Task: estimate the DFT-PBEsol result for the (11-20) MgHgS2 surface [R-3m, No. 166] (t_film = 5.9 Å).
Answer: surface energy γ 0.4 J/m2

Q: What does rSCAN give for the (001) BeP2 surface [P21/c, No. 14] (t_film = 10.3 Å) (remark: doubtful: it includes the strain energy of another functional's geometry)?
A: The surface energy γ is 1.2 J/m2.

Task: estimate the vdW-DF3-opt2 result for the (010) PdAu2Sn4 surface [C2/m, No. 12] (t_film = 4.2 Å) (remark: doubtful: it includes the strain energy of another functional's geometry).
Answer: surface energy γ 0.8 J/m2

Q: What does DFT (r2SCAN) give for the (001) rocksalt AgF surface [Fm-3m, No. 225] (t_film = 4.9 Å) (remark: doubtful: it includes the strain energy of another functional's geometry)?
A: The surface energy γ is 0.3 J/m2.

Task: estimate the r2SCAN+D3(BJ)-ATM result for the (11-20) MgVN2 surface [R-3m, No. 166] (t_film = 8.7 Å) (remark: doubtful: it includes the strain energy of another functional's geometry).
Answer: surface energy γ 2.4 J/m2

Task: estimate the DFT-PBEsol result for the (0001) Mn surface [P63/mmc, No. 194] (t_film = 9.9 Å).
Answer: surface energy γ 3.0 J/m2

Q: What does hybrid DFT (HSE06) give for the (001) surface of LaPd4Ge2 [P42/mnm] (9.8 Å film) (remark: doubtful: it includes the strain energy of another functional's geometry)?
A: The surface energy γ is 1.4 J/m2.

Task: estimate the WC result for the (111) PdZn3 surface [Pm-3m, No. 221] (t_film = 4.4 Å) (remark: doubtful: it includes the strain energy of another functional's geometry).
Answer: surface energy γ 1.1 J/m2

Q: What does DFT (r2SCAN) give for the (100) Ca2In3 surface [Fdd2, No. 43] (t_film = 5.4 Å)?
A: The surface energy γ is 0.7 J/m2.

Q: What does PET-MAD-S 1.6 (machine-learned potential) give for the (110) La5PSb4 surface [I4/mmm, No. 139] (t_film = 12.7 Å)?
A: The surface energy γ is 0.5 J/m2.

Task: estimate the hybrid DFT (HSE06) result for the (100) LaScPt2Zn surface [I-4m2, No. 119] (t_film = 4.1 Å) (remark: doubtful: it includes the strain energy of another functional's geometry).
Answer: surface energy γ 1.2 J/m2

Task: estimate the N12-SX result for the (100) surface of KLi2F3 [I4/mmm] (7.5 Å film) (remark: doubtful: it includes the strain energy of another functional's geometry).
Answer: surface energy γ 0.5 J/m2

Task: estimate the DFT (r2SCAN) result for the (11-20) Nb2CuCS2 surface [P3m1, No. 156] (t_film = 6.6 Å) (remark: doubtful: it includes the strain energy of another functional's geometry).
Answer: surface energy γ 1.4 J/m2

Task: estimate the DFT (LDA) result for the (111) surface of Se [Pm-3m] (16.1 Å film).
Answer: surface energy γ 0.7 J/m2
Measurements on Se (P3121) find a mean surface energy of 0.291 J/m² (sessile drop).

Task: estimate the hybrid DFT (HSE06) result for the (10-10) Mg3La3Pd2In surface [P-62m, No. 189] (t_film = 13.0 Å) (remark: doubtful: it includes the strain energy of another functional's geometry).
Answer: surface energy γ 1.0 J/m2

Q: What does PET-MAD-S 1.6 (machine-learned potential) give for the (11-20) BaSrBiAt surface [R3m, No. 160] (t_film = 10.0 Å)?
A: The surface energy γ is 0.5 J/m2.